Task: estimate the r2SCAN result for the complex formed by an As substitutional and an interstitial Cl atom in Si-I (net spin 1 μB at charge +1 and 0 μB at charge 0, in a metastable form at charge +1) (remark: it has rearranged away from the named sites; one charge is never the lowest (negative U); one charge would lose its carrier to a band).
Answer: ΔQ in the one-dimensional configuration coordinate diagram (+1/0) 3.09 amu^½ Å and maximum atomic displacement between charge states +1 and 0 0.30 Å